First-principles data

Q: What does HSE06 on r2SCAN+rVV10 geometries give for the 180° domain wall on (110) in polar orthorhombic (Pca21) HfO2 (with the tetragonal pattern kept and the polar layers in register) (remark: not checked against measurements)?
A: The areal energy density of the domain wall is 350.9 mJ/m² and the barrier per unit wall area for the whole wall to advance one step, oxygen through the cation plane is 739.4 mJ/m².

Task: estimate the harmonic transition-state theory on optB88-vdW//rev-vdW-DF2 result for the reaction HfH(NH2)CpCl* → Hf(NH2)CpCl* + H* on Hf/N-terminated HfN(100) (remark: the same calculation in rev-vdW-DF2 missed its lab check on barriers).
Answer: log10 kf(200 °C) in s⁻¹ 3.8, log10 kf(300 °C) in s⁻¹ 5.5, log10 kf(400 °C) in s⁻¹ 6.7 and common logarithm of the rate constant of the back reaction in s⁻¹ per site, at 300 °C and unit coverages 10.6

Q: What does binary-encounter-Bethe (BEB) theory on G0W0 levels//ωB97X-D3(BJ) give for gaseous RhH(PF3)4 (name: hydridotetrakis(trifluorophosphine)rhodium) (remark: not checked against measurements)?
A: The total electron ionization cross section at 70 eV is 27.6 Å², the total electron ionization cross section at 100 eV is 29.1 Å², the total electron ionization cross section at 200 eV is 26.1 Å², the total electron ionization cross section at 500 eV is 17.0 Å² and the total electron ionization cross section at 1000 eV is 10.7 Å².

Q: What does DD-PBE0 on HSE06 geometries give for a Ni dopant on a Ge site in rutile GeO₂ (charge -1, spin 1/2, about D2h symmetry, nucleus: O with 3 Ge at 1.86 to 1.89 Å, 4.38 Å from the atom with the most spin, mean of 2 alike)?
A: The isotropic hyperfine parameter a for ¹⁷O is -9.20 MHz, the uniaxial hyperfine constant b of the oxygen-17 nucleus (A∥ = a + 2b) is -1.13 MHz, the ¹⁷O NQCC is 7.78 MHz and the local spin population from Voronoi analysis is 0.006 electrons.

Q: What does RPBE give for CuBe [Pm-3m] (in shear on (110) along [1-11], other stresses relaxed)?
A: The τ_true at shear strain γ = 1.4% is 0.55 GPa, the τ_true at shear strain γ = 3.5% is 1.38 GPa, the τ_true at shear strain γ = 7% is 2.57 GPa, the τ_true at shear strain γ = 10.5% is 3.43 GPa, the τ_true at shear strain γ = 14% is 3.81 GPa and the τ_true at shear strain γ = 17.5% is 4.32 GPa.

Q: What does RPBE//r2SCAN+rVV10 give for the reaction Si2H5* → SiH2* + SiH3* (decomposition of an adsorbed fragment; the group's SiH3 moves to a surface Ge atom that is three or more bonds from its site, and its Si atom bonds to a surface Ge atom that is two bonds from its site) at the two atoms of one dimer (Ge-Si2H5 and Ge-H) on otherwise clean Ge(001)-2×1 (2.56 nm² cell) (remark: r2SCAN+rVV10 missed its lab check on barriers; a higher saddle may lie on the way; a lower path may exist; a state with two lone dangling bonds may have a lower, spin-polarized form; other bonds change too; the reference surface relaxed to a lower form)?
A: The E_act is 2.24 eV and the activation energy of the reverse reaction is 1.77 eV.

Q: What does binary-encounter-Bethe (BEB) theory on G0W0 levels//ωB97X-D3(BJ) give for gaseous BMe3(NH3) (name: amminetrimethylboron) (remark: not checked against measurements)?
A: The electron-impact ionisation rate coefficient for Maxwellian electrons at kT = 2 eV is 3.9e-16 m³/s, the electron-impact ionisation rate coefficient for Maxwellian electrons at kT = 3 eV is 3.3e-15 m³/s, the electron-impact ionisation rate coefficient for Maxwellian electrons at kT = 5 eV is 2.2e-14 m³/s and the electron-impact ionisation rate coefficient for Maxwellian electrons at kT = 10 eV is 1.1e-13 m³/s.

Task: estimate the ωB97M-V/SMD//B3LYP-D4 result for the sixth transition state in the aqueous cleavage of the Si-N bond of Si(NH2)F2-N(SiH3)2 (a cluster model of silicon nitride) by HO2⁻ (keeping its O-O bond) (3 further explicit waters, etchant at 1 mol/L, associative path; at this point: Si-N breaks).
Answer: Wiberg bond order (WBO) of the silicon–nitrogen bond to the leaving group 0.22, IAO net charge q(Si) of the central atom 1.88 e and IAO partial charge of the leaving nitrogen atom -1.15 e